Formula & Symmetry & Functional & G-modulus [GPa] & Young's modulus [GPa] \\
\hline
Ga3AsS3 & Pmm2 & r²SCAN & 27 & 68 \\
Ga5Rh5Sb & P3m1 & r²SCAN+rVV10 & 66 & 175 \\
GaGeCN & P3m1 & r²SCAN & 139 & 335 \\
Ba5FH12KORu2 & P4/m & r²SCAN & 27 & 69 \\